## intermetallic ZrSn$_{2}$ (#63)
r2SCAN meta-GGA results
crystal density: 7.87 g/cc
E$_{coh}$: 4.49 eV/atom
density of states at the Fermi level: 0.279 per eV per atom

## BaNi3Ir2O12 (P-3)
r2SCAN meta-GGA results
crystal density: 6.95 g/cc
energy relative to competing phases: 55 meV atom⁻¹
E$_{coh}$: 4.71 eV/atom